1. β-gallia, Re<sub>Ga</sub>, charge +3, spin 1/2, on the Ga site with 6 O at a mean 2.00 Å, about Cs symmetry, nucleus: Ga with 6 O at 1.89 to 2.16 Å, 3.17 Å from the atom with the most spin, mean of 2 alike: hybrid DFT (HSE06) (remark: the isotropic part lacks core polarization) principal ⁶⁹Ga hyperfine value (smallest in size) 99.6 MHz, principal ⁶⁹Ga hyperfine value (middle in size) 100 MHz, principal ⁶⁹Ga hyperfine value (largest in size) 113 MHz
2. hexagonal gallium mononitride, Fe<sub>Ga</sub>-B<sub>Ga</sub> complex, charge +1, spin 3, about C1 symmetry, nucleus: Ga with 4 N at 1.93 to 1.95 Å, 3.16 Å from the atom with the most spin: hybrid DFT (HSE06) (remark: a state with opposed spins is lower; not HSE06's ground state; the isotropic part lacks core polarization) principal ⁶⁹Ga hyperfine value (smallest in size) -9.39 MHz, principal ⁶⁹Ga hyperfine value (middle in size) -11.6 MHz, principal ⁶⁹Ga hyperfine value (largest in size) -12.5 MHz
3. cubic gallium monoarsenide, Hf<sub>Ga</sub>, charge 0, spin 1/2, about D2 symmetry, nucleus: Ga with 4 As at 2.44 to 2.46 Å, 4.07 Å from the atom with the most spin, mean of 4 alike: hybrid DFT (HSE06) (remark: the isotropic part lacks core polarization) principal ⁶⁹Ga hyperfine value (smallest in size) 199 MHz, principal ⁶⁹Ga hyperfine value (middle in size) 199 MHz, principal ⁶⁹Ga hyperfine value (largest in size) 211 MHz